crystal; symmetry; case; method; remark; result; lab value
tetragonal Al2 Cu1; I4/mcm; migration of the F interstitial; PBEsol on rescaled r2SCAN geometries; not checked against measurements; "Em along [001] (no ZPE) 0.28 eV; migration energy Em along [001] including r2SCAN ZPE 0.24 eV"; -
cubic Al; Fm-3m; (301) surface, miscut from (100), without reconstruction; RPBE on rescaled PBEsol geometries; not checked against measurements; work function φ 4.15 eV; Al (Fm-3m): work function 4.2 eV (average value)
amorphous In-Ga-Zn-O (In:Ga:Zn = 4:1:1); -; O atom (neighbours Ga at 1.90 Å (which has 5 O), In at 2.01 Å (5 O), In at 2.07 Å (6 O)), pristine structure from quench run 3, 1 eV line broadening, absolute energy scale set by the measured peak of ZnO; r2SCAN with half a core hole; "not checked against measurements; a learned potential made the glass"; "O K-edge XANES peak height (absolute cross section, peak 1 of 3) 1.14 Mb; O K-edge XANES peak height (absolute cross section, 2nd of 3 peaks) 0.89 Mb; absolute height of the 3rd of 3 oxygen K-edge absorption peaks 0.49 Mb"; -
α-quartz SiO2; P3221; Ga_Si, charge 0, spin 1/2, about C1 symmetry, nucleus: O with 2 Si at 1.59 to 1.63 Å, 2.54 Å from the atom with the most spin; PBEsol on HSE06 geometries; HSE06, which gave the structure, may spread the hole too far; "¹⁷O A_iso -1.40 MHz; anisotropic ¹⁷O hyperfine coupling constant b (A∥ = a + 2b) -15.4 MHz; ¹⁷O CQ -4.77 MHz; local spin population from Voronoi analysis 0.093 electrons"; -
bare m-ZrO2(-111) surface; -; C atom (bonded to 2 O and C, and to O of the surface) of intact adsorbed acetic acid, 0.75 nm⁻² coverage; r2SCAN ΔSCF on r2SCAN+rVV10 geometries; "its lab check passed, but had no case like this; at best metastable, as a reacted form is lower"; C 1s binding energy (referenced to the vacuum level of the adsorbate-free surface, calibrated to one measured line) 294.45 eV; -
reaction Ir(Me-amd)(CO)2* → Ir(CO)2* + Me-amd* on Si-terminated IrSi(011) (axes b < a < c); -; Me-amd: N,N'-dimethylacetamidinate; rev-vdW-DF2; -; "length of the breaking Ir-N bond in the transition state 2.69 Å; imaginary frequency of the transition state (magnitude, rigid slab) 64 cm-1; net adsorbate charge at the transition state from Bader analysis -1.43 e; ZPE(TS) − ZPE(reactant state) -0.02 eV"; -
reaction Rh(EtCp)* → Rh* + (EtCp)* on Rh(211); -; -; rev-vdW-DF2; an earlier saddle may be higher; "length of the breaking Rh-C bond in the transition state 2.92 Å; imaginary frequency of the transition state (magnitude, rigid slab) 18 cm-1; net adsorbate charge at the transition state from Bader analysis -0.11 e; ZPE(TS) − ZPE(reactant state) -0.03 eV"; -
orthorhombic Si2 Ti1; Fddd; Mg_Ti, chemical-potential range limited by precipitation of the pure elements or by vacancies forming spontaneously, without other compounds as competing phases; DFT-r2SCAN; not checked against measurements; "defect formation energy of dissolved Mg, Ti-rich chemical potentials, bulk Mg reference 3.10 eV; defect formation energy of dissolved Mg, Si-rich chemical potentials, bulk Mg reference 1.51 eV"; -
gaseous YMe2; -; name: dimethylyttrium; CCSD(T)//ωB97X-D3(BJ); not checked against measurements; "IE_v 5.84 eV; IP_ad 5.78 eV; vertical EA 1.07 eV; adiabatic electron affinity (EA_a) 1.13 eV; E(neutral) − E(anion) at the anion's equilibrium geometry 1.11 eV"; -
a-Al2O3 with an OH site density of 7.2 sites/nm²; -; "MoO2Cl2 adsorbed on a full inhibitor layer of methanethiol (bound by MeSH + OH* → CH3S* + H2O; 4.5 per nm²), 1.11 nm² supercell"; transition-state theory on r2SCAN+rVV10; "not checked against measurements; one patch of a glass that a learned potential made; the slab has a lower form; with estimated vibrations"; "Arrhenius activation energy for molecular desorption (400 °C) 0.99 eV; log10 of the pre-exponential factor for molecular desorption in s⁻¹ at 400 °C 17.3; base-10 logarithm of the rate constant for desorption of the intact molecule in s⁻¹ at 250 °C 7.7; base-10 logarithm of the rate constant for desorption of the intact molecule in s⁻¹ at 400 °C 9.9; base-10 logarithm of the rate constant for desorption of the intact molecule in s⁻¹ at 550 °C 11.2"; -
Tl-doped SiGe (F-43m, 7.3×10²⁰ cm⁻³, 3.12% of Si sites substituted); -; chemically ordered alloy, periodic neutral impurities, r2SCAN lattice of the undoped host, spin-orbit coupling neglected; DFT-r2SCAN; the same calculation in HSE06 missed its lab check; "optical m* (undoped host, RBA, same hole density p) 0.317 mₑ; ħω_p (unscreened, undoped host in the RBA, equal hole density) 1.78 eV"; -
gas-phase reaction AlMe2(StBu) → AlMe2 + StBu; -; -; CCSD(T)//PBE0-D3(BJ); not checked against measurements; DH_298 (bond dissociation enthalpy) 386.6 kJ/mol; -
cubic Al1 Pt1; P213; isolated 0.98 nm thick (100) slab, 8-atomic-layer slab, Al/Pt termination on both sides, each cleaved 0.92 Å above the next Al/Pt layer, in-plane current along the less conductive <100> direction at 300 K; RPBE on rescaled r2SCAN geometries; not checked against measurements; "ballistic electrical conductance per unit width with a rigid -0.2 eV shift of the Fermi level 4.92 G₀/nm; ballistic electrical conductance per unit width with a rigid -0.1 eV shift of the Fermi level 5.21 G₀/nm; ballistic electrical conductance per unit width with a rigid +0.1 eV shift of the Fermi level 5.41 G₀/nm; ballistic electrical conductance per unit width with a rigid +0.2 eV shift of the Fermi level 5.12 G₀/nm"; -
Ru in place of one N atom 0.8 Å below the N-terminated ε-TaN(10-11) surface; -; Ru relaxes off the site; r2SCAN+rVV10 on rescaled rev-vdW-DF2 geometries; the same calculation in rev-vdW-DF2 missed its lab check on pure metals; "substitution energy (Ru taken from solid Ru, N returned to gaseous NH3 minus 3/2 H2) 1.98 eV; solute segregation energy (zero at the corresponding site 4.8 Å deep, negative where this site is more stable) -5.19 eV"; -
O vacancy with 2 Al in place of 2 Hf beside it near the interface of monoclinic HfO2(001) on amorphous SiO2; -; defect depth 0.7 Å from interface 1, host m-HfO2; DFT-HSE06; "one site in one model; a hybrid's energy for a metal is a doubtful reference; not checked against measurements"; passivation reaction energy (negative if exothermic) exchanging atoms with fcc Al and hcp Hf (Fermi level at mid-gap of monoclinic HfO2) 3.76 eV; -
amorphous In-Ga-Zn oxide (In:Ga:Zn = 2:1:1); -; "O atom (bonded to 1 In and 2 Ga; 2.91 Å from the defect) at interstitial H (charge -1; as H on metal; nearest metals In at 1.9 Å, In at 2.0 Å, Ga at 3.2 Å, Ga at 3.3 Å and In at 3.3 Å)"; DFT-r2SCAN; "such values missed their lab check; a learned potential made the glass; usually not the lowest form at this charge"; "C_Q(¹⁷O) 5.36 MHz; electric field gradient asymmetry parameter 0.43"; -